Simulation summary

α-cristobalite SiO2(101) with 4.9 single silanols per nm², one impact of a neutral 25 eV Ar atom, incident along the normal, aimed at a point 0.1 Å from the highest Si atom, on a line that passes 0.87 Å from O at the top and 1.68 Å from H 0.1 Å above the top, slab at 0 K | r2SCAN molecular dynamics (remark: not checked against measurements; one trajectory, not a mean) | off-normal exit angle of the reflected Ar projectile 55 degrees | angular deflection of the scattered argon from its initial direction 125 degrees